Simulation summary

| Compound | Space group | Functional | Result |
|---|---|---|---|
| Ti2SiN | P63/mmc | DFT-r2SCAN | mean atomic volume 12.2 Å³ per atom |
| SrGa2S4 | Cccm | DFT-r2SCAN | calculated density 3.53 g/cc; energy above the convex hull of competing phases 14 meV per atom; energy of cohesion 4.10 eV atom⁻¹ |